Computed values

DFT-LDA gives Ca/Hf co-substituted wurtzite GaN with cation-site fractions of 12.5% Ca and 12.5% Hf (stress-free, one quasi-random Ga36Ca6Hf6N48 cell, uniform polarization reversal through the layered hexagonal structure) (remark: the same calculation in r2SCAN+rVV10 missed its lab check; real films switch at far lower fields) an intrinsic coercive field from the path's steepest slope (forward) of 23.1 MV/cm and an intrinsic coercive field from the path's steepest slope (backward) of 23.5 MV/cm.